Computed values

With r2SCAN, we obtain for an O atom (bonded to 2 In and 2 Zn; 2.74 Å from the defect) at an O vacancy holding two H (charge +2; as one H on metal and a hydroxyl; the missing O was bonded to 2 Ga and 1 Zn; nearest metals Ga at 1.8 Å, Zn at 1.9 Å, Ga at 2.4 Å, In at 2.8 Å and Zn at 3.6 Å) in amorphous InGaZnO4 quenched at 270 K/ps (remark: not checked against measurements; a learned potential made the glass; includes a lasting rearrangement of the glass; without the cell's charged background, about 0.2 eV higher per unit of positive charge; with the core hole its sign may differ) an initial-state contribution to the O 1s binding energy shift from the average over O atoms in the defect-free film of 0.25 eV and an O 1s binding energy shift in the initial-state approximation, relative to the same atom without the defect of 0.11 eV.